{"formula": "N dangling bond (backed by three Ga) near the interface of Al2O3 on Al0.25Ga0.75N(0001)", "case": "1.0 Å into the Al0.25Ga0.75N from interface 2, the N face, (000-1), of Al0.25Ga0.75N against Al2O3, total charge +1, reaction: among the atoms of N-H + H on an anion, a step that breaks N-H and O-H and forms N-H and O-H", "xc": "HISS", "remark": "one path at one site in one model; not checked against measurements", "relative IS energy (reference: neutral dangling bond alone + H2 gas + hole at E_v of Al0.25Ga0.75N) [eV]": -4.71, "energy of the final state with respect to the bare neutral dangling bond, a free H2 molecule and a hole at the Al0.25Ga0.75N valence band maximum [eV]": -4.71}
{"formula": "Ta3AlC2", "sg": "P63/mmc", "case": "r2SCAN structure", "xc": "PBEsol + Boltzmann transport with a constant relaxation time", "remark": "the same calculation in r2SCAN missed its lab check on Hall coefficients for a constant mean free path", "ordinary R_H (B ∥ a, B → 0, 295 K) [×10⁻¹⁰ m³/C]": 0.766, "295 K low-field ordinary Hall coefficient (B along c, electrons negative, holes positive) [×10⁻¹⁰ m³/C]": -67.3, "ordinary ⟨R_H⟩ (295 K, B → 0, orientation average) [×10⁻¹⁰ m³/C]": -21.9}
{"formula": "gaseous ZrCl3(OCH2CF3)⁺", "case": "doublet, rearranged, cation of: trichloro(2,2,2-trifluoroethoxo)zirconium", "xc": "ωB97X-D3(BJ)", "d_min(Zr–Cl) [Å]": 2.281, "r(Zr-O) [Å]": 1.896}
{"formula": "vacant O site near the boundary between non-crystalline Al2O3 and non-crystalline SiO2", "case": "5.4 Å from interface 2 on the amorphous Al2O3 side, bonded to 2 Al atoms, E_F at the valence-band top of amorphous Al2O3, relative to molecular O2", "xc": "HISS", "remark": "one site in one model; a nearby site is lower; a lower state of another sort isn't counted; includes a wider rearrangement of the stack; not converged with the cell's size; a lower structure may be missing; not checked against measurements", "formation energy of the defect with charge q = +2 [eV]": -3.98}